Simulation summary

| Formula | Symmetry | Theory | Result |
|---|---|---|---|
| Ti2Te2O5F5 | P21/m | r²SCAN+U+rVV10 | electron effective mass m* (in-plane) 12 m0; electron effective mass mn* (density of states) 9.2 m0; effective density of states at the conduction band edge at 300 K 7e+20 per cm³; energy separation to the next conduction band of the same spin 0.00 eV; separation between the spin-up and spin-down conduction band minima 0.03 eV; hole effective mass 8.6 m0 |
| tungsten iron phosphide WFeP8 | No. 163 | r2SCAN meta-GGA | interband contribution to ε2 at 3 eV 20; interband contribution to ε2 at 5 eV 23 |
| α-samarium metaborate | - | r2SCAN meta-GGA | bulk-to-shear modulus ratio 2.50; longitudinal sound velocity 6.71 km s⁻¹; vt 3.42 km s⁻¹; mean sound speed 3.84 km s⁻¹; Debye temperature 532 K; minimum lattice contribution to the thermal conductivity 1.6 W m-1 K-1 |
| niobium gallium germanide Nb5GaGe2 | No. 140 | r2SCAN meta-GGA | lightness (L*) 76; color coordinate a* 1; yellowness (b*) 1; CIELAB chroma 2 |
| NaAlH3BP2O10 | C2/c | r²SCAN + SOC | band gap Eg including spin-orbit coupling (r2SCAN) 6.80 eV |
| Sr5N2Se2 | No. 12 | HSE06 hybrid DFT | calculated Eg^dir 1.74 eV; calculated Eg^SOC 1.55 eV |
| rubidium magnesium mercury chloride Rb3Mg2HgCl9 | No. 164 | r²SCAN+rVV10 | in-plane (ab) hole effective mass 2.1 m0; c-axis hole mass mh,c 10 m0 |
| Rb2Mg(SO4)2·6H2O | P21/c | r2SCAN meta-GGA | EFG tensor eigenvalue Vzz for Rb 1.39 ×10²¹ V/m²; asymmetry parameter η of the Rb EFG tensor 0.94; Rb quadrupolar coupling constant CQ (absolute value) 4.49 MHz; highest zero-field quadrupole resonance frequency of the Rb nuclei 2.55 MHz; EFG tensor eigenvalue Vzz for Mg -0.97 ×10²¹ V/m²; asymmetry parameter η of the Mg EFG tensor 0.50 |
| intermetallic SrAu4Cd2 | No. 139 | r2SCAN meta-GGA | calculated electronic band gap 0.0 eV |
| VO2 | C2/m | HSE06 hybrid DFT | calculated Eg^dir 2.61 eV |
| silver fluoride Ag4F3 | No. 38 | r2SCAN meta-GGA | Re εr at 633 nm wavelength 1.7; imaginary dielectric function ε2(633 nm) 3.7 |
| Ag2RbSbS4 | No. 154 | r²SCAN+rVV10 | Sb 5p electron count per atom (filled states) 2.5; S 3p electron count per atom (filled states) 4.8; occupied S 3p band centre relative to the VBM -2.72 eV |
| C26H32N2NiO2S4 | No. 2 | r²SCAN+rVV10 | energy above the hull (EAH) 169 meV per atom; cohesive energy (E_coh) 4.70 eV per atom; mass density 1.54 g cm⁻³ |
| calcium indium telluride CaIn2Te4 | No. 87 | HSE06 hybrid DFT | calculated electronic band gap 1.7 eV |
| nickel copper silicide Ni4Cu2Si7 | No. 12 | r2SCAN meta-GGA | product of resistivity and electron mean free path along the least favourable axis 57.7 ×10⁻¹⁶ Ω m² |
| MgRh4In3 | I4/mmm | r2SCAN meta-GGA | average QTAIM atomic volume of Mg 5.3 Å³; average QTAIM atomic volume of Rh 19.4 Å³; average QTAIM atomic volume of In 15.1 Å³ |
| intermetallic Rh9Ir2Pd | No. 123 | r2SCAN meta-GGA | E_form 0.0 eV per atom |
| intermetallic SrZn2GaAl | No. 107 | r2SCAN meta-GGA | N(EF) 0.33 per eV per atom |
| SnNa15Ge8P | No. 63 | r2SCAN meta-GGA | electron effective mass mn* (density of states) 0.18 m0; effective density of states at the conduction band edge at 300 K 1.9e+18 per cm³; energy separation to the next conduction band 0.06 eV; hole effective mass 0.31 m0; valence-band density-of-states effective mass 0.72 m0; Nv at 300 K 1.5e+19 per cm³ |
| sodium rhenium chloride NaReCl6 | No. 12 | r²SCAN+rVV10 | E_form -1.2 eV per atom |
| intermetallic Nb4Fe5Zn | No. 123 | r2SCAN meta-GGA | first-neighbor distance r(Fe–Zn) 2.58 Å; first-neighbor distance r(Nb–Fe) 2.60 Å |
| intermetallic Ti2Co2Pt | No. 127 | r2SCAN meta-GGA | nearest-neighbour Co–Co distance 2.31 Å; first-neighbor distance r(Ti–Co) 2.41 Å; first-neighbor distance r(Co–Pt) 2.69 Å |
| intermetallic Hf3V8Mo | No. 156 | r2SCAN meta-GGA | modulus of rigidity (G) 9.1 GPa; Young's modulus 26.9 GPa; ν 0.47; mass density 9.24 g cm⁻³; hydrostatic bulk modulus 170 GPa; universal elastic anisotropy (AU) 4.3 |
| ScAcTeO6 | No. 149 | HSE06 hybrid DFT | calculated electronic band gap 4.8 eV |